Calculated properties

| Crystal | Space group | Theory | Remark | Result |
|---|---|---|---|---|
| P-6m2 NbN(10-10) on 4H SiC(10-10) | - | r2SCAN+rVV10 with HSE06 band edges | this method failed a lab check: a barrier's change between two metals on one substrate | electron injection barrier 1.18 eV; hole injection barrier 1.96 eV |
| CaSnO$_3$/PbTiO$_3$, (001) orientation, at the in-plane lattice constant of Sr$_{0.5}$Pb$_{0.5}$Sn$_{0.5}$Ti$_{0.5}$O$_3$ | - | a dielectric-dependent hybrid + spin-orbit coupling | - | valence-band edge of CaSnO$_3$ above that of PbTiO$_3$ -1.87 eV; calculated E$_g$(CaSnO$_3$) 4.83 eV; calculated E$_g$(PbTiO$_3$) 2.37 eV |
| Fm-3m NaBr(100) on I-42m Cu2CdGeSe4(001) | - | r2SCAN+rVV10 | - | W$_{sep}$ 0.340 J m⁻²; minimum distance across the interface d$_{min}$ 2.84 Å; interface dipole potential -0.402 eV |
| Pm-3m HoHg(110) on P21/m ZrSe3(001) | - | r2SCAN+rVV10 | - | minimum distance across the interface d$_{min}$ 2.97 Å; interface dipole potential -0.999 eV |
| Fm$\bar{3}$m NdTe(100)/Fm$\bar{3}$m BaS(100) | - | r2SCAN+rVV10 with HSE06 band edges | this method failed a lab check: a barrier's change between two metals on one substrate; 4f levels left out | electron injection barrier 0.157 eV; hole injection barrier 2.91 eV |
| GaP$_{0.1875}$Sb$_{0.8125}$/In$_{0.25}$Al$_{0.75}$P, (001) orientation, at the in-plane lattice constant of In$_{0.27}$Ga$_{0.73}$As | - | HSE06 + spin-orbit coupling | - | conduction-band edge of In$_{0.25}$Al$_{0.75}$P above that of GaP$_{0.1875}$Sb$_{0.8125}$ -0.404 eV; valence-band edge of GaP$_{0.1875}$Sb$_{0.8125}$ above that of In$_{0.25}$Al$_{0.75}$P 1.45 eV; calculated E$_g$(GaP$_{0.1875}$Sb$_{0.8125}$) 0.777 eV; calculated E$_g$(In$_{0.25}$Al$_{0.75}$P) 1.82 eV |
| P4/nmm BiOCl(001)/R$\bar{3}$m NaInS$_2$(10$\bar{1}$4) interface | - | r2SCAN+rVV10 with HSE06 band edges | - | valence-band edge of BiOCl above that of NaInS$_2$ -1.99 eV; conduction-band edge of BiOCl above that of NaInS$_2$ -1.43 eV |
| F$\bar{4}$3m AlAs(110)/F$\bar{4}$3m CdS(110) interface | - | r2SCAN+rVV10 with HSE06 band edges | - | valence-band edge of AlAs above that of CdS 0.916 eV; conduction-band edge of AlAs above that of CdS 0.786 eV |
| P$\bar{6}$2m Pd$_2$Si(10$\bar{1}$0)/F$\bar{4}$3m BN(110) | - | r2SCAN+rVV10 with HSE06 band edges | this method failed a lab check: a barrier's change between two metals on one substrate | electron injection barrier 3.31 eV; hole injection barrier 2.48 eV |
| Fm$\bar{3}$m MgO(100) grown on R$\bar{3}$m CuGaO$_2$(01$\bar{1}$2) | - | r2SCAN+rVV10 | - | W$_{sep}$ 1.59 J m⁻²; minimum distance across the interface d$_{min}$ 1.98 Å; interface dipole potential -1.71 eV |
| Pm$\bar{3}$m TaIr$_3$(110) grown on Fm$\bar{3}$m CoSi$_2$(110) | - | r2SCAN+rVV10 | - | W$_{sep}$ 5.17 J m⁻²; minimum distance across the interface d$_{min}$ 2.35 Å; contact potential difference V$_{CPD}$ -0.234 eV |
| FeB-type HfSi | - | r2SCAN | - | elastic shear modulus 103 GPa; E-modulus 255 GPa |
| Ti$_3$P | No. 86 | r2SCAN | - | bulk modulus 150 GPa |
| stack with a mixed oxide of aluminum (50%) and beryllium (50%) between amorphous SiO$_2$ and amorphous HfO$_2$ | - | r2SCAN | a learned potential made the glass | V$_t$ shift 0.257 V; thickness added by the inserted layer 1.53 Å; excess energy per cation over the crystalline oxide 0.467 eV |
| Cmce Ga(001)/F$\bar{4}$3m ZnS(110) | - | r2SCAN+rVV10 with HSE06 band edges | this method failed a lab check: a barrier's change between two metals on one substrate | electron injection barrier 1.46 eV; hole injection barrier 1.95 eV |
| Fm$\bar{3}$m MgO(100)/Cmce LaOS(110) interface, coincidence cell 2 | - | r2SCAN+rVV10 with HSE06 band edges | - | valence-band edge of MgO above that of LaOS -2.72 eV; conduction-band edge of MgO above that of LaOS 1.46 eV |
| Pm$\bar{3}$m YPt$_3$(100)/Pm$\bar{3}$m BaZrO$_3$(100) | - | r2SCAN+rVV10 with HSE06 band edges | this method failed a lab check: a barrier's change between two metals on one substrate | electron injection barrier 1.17 eV; hole injection barrier 3.51 eV |
| Pm$\bar{3}$m LuPd(100) grown on Fm$\bar{3}$m LiBr(100) | - | r2SCAN+rVV10 | - | minimum distance across the interface d$_{min}$ 2.80 Å; interface dipole potential 0.933 eV |
| Fm$\bar{3}$m PbS(110) grown on P6$_3$/m Ba$_4$Ta$_2$O$_9$(10$\bar{1}$0) | - | r2SCAN+rVV10 | - | W$_{sep}$ 0.773 J m⁻²; minimum distance across the interface d$_{min}$ 2.51 Å; interface dipole potential 2.18 eV |
| Fm$\bar{3}$m NaCl(100) grown on P4$_2$/nmc Zn$_3$P$_2$(001) | - | r2SCAN+rVV10 | - | W$_{sep}$ 0.379 J m⁻²; minimum distance across the interface d$_{min}$ 2.51 Å; interface dipole potential -0.652 eV |
| Fm-3m CaO(100) on I4/mmm Na2HgO2(001) | - | r2SCAN+rVV10 | - | W$_{sep}$ 1.25 J m⁻²; minimum distance across the interface d$_{min}$ 2.26 Å; interface dipole potential 1.31 eV |
| Fm$\bar{3}$m Pt(111) grown on P6/mmm HfB$_2$(0001) | - | r2SCAN+rVV10 | - | W$_{sep}$ 6.41 J m⁻²; minimum distance across the interface d$_{min}$ 2.57 Å; contact potential difference V$_{CPD}$ 1.04 eV |
| Fm-3m NaCl(100) on Fm-3m Li2O(111) | - | r2SCAN+rVV10 | - | W$_{sep}$ 0.230 J m⁻²; minimum distance across the interface d$_{min}$ 2.75 Å; interface dipole potential 0.238 eV |
| Pa$\bar{3}$ PdAs$_2$(111) grown on P6$_3$/mmc Cr$_2$AlC(0001) | - | r2SCAN+rVV10 | - | W$_{sep}$ 3.64 J m⁻²; minimum distance across the interface d$_{min}$ 2.30 Å; contact potential difference V$_{CPD}$ 0.161 eV |
| Al$_{0.1875}$Ga$_{0.8125}$N/GaN, (0001) orientation, at the in-plane lattice constant of AlN | - | HSE06 + spin-orbit coupling | - | conduction-band edge of GaN above that of Al$_{0.1875}$Ga$_{0.8125}$N -0.215 eV; calculated E$_g$(Al$_{0.1875}$Ga$_{0.8125}$N) 3.69 eV; calculated E$_g$(GaN) 3.32 eV |
| Fm$\bar{3}$m Ag(100)/Im$\bar{3}$ IrAs$_3$(100) | - | r2SCAN+rVV10 with HSE06 band edges | this method failed a lab check: a barrier's change between two metals on one substrate | electron injection barrier 0.995 eV; hole injection barrier -0.267 eV |
| P63mc GaN(0001)B on P-3m1 HfS2(0001), fit 2 | - | r2SCAN+rVV10 with HSE06 band edges | - | valence-band edge of GaN above that of HfS$_2$ 1.23 eV; conduction-band edge of GaN above that of HfS$_2$ 2.59 eV |
| I-42d CuInTe2(110) on Fm-3m Mg2Si(110) | - | r2SCAN+rVV10 | - | W$_{sep}$ 1.35 J m⁻²; minimum distance across the interface d$_{min}$ 2.34 Å; interface dipole potential 0.482 eV |
| I4$_1$/amd Sn(101) grown on F$\bar{4}$3m BeS(110) | - | r2SCAN+rVV10 | - | minimum distance across the interface d$_{min}$ 2.65 Å; interface dipole potential -0.696 eV |
| DyAl3 | P63/mmc | r2SCAN | - | exothermicity of the reaction with Mg(s) 0.00 eV per Mg atom; weight gain in the first step of magnesium uptake 0.0 % |
| Pbam Bi2Al4O9(001) on I4mm Pb2ZrTiO6(110) [perovskite (100)] | - | r2SCAN+rVV10 with HSE06 band edges | - | valence-band edge of Bi$_2$Al$_4$O$_9$ above that of Pb$_2$ZrTiO$_6$ -0.0327 eV |
| Fm$\bar{3}$m LiF(100) grown on Fm$\bar{3}$m CaF$_2$(111) | - | r2SCAN+rVV10 | - | W$_{sep}$ 0.336 J m⁻²; minimum distance across the interface d$_{min}$ 1.95 Å; interface dipole potential -0.275 eV |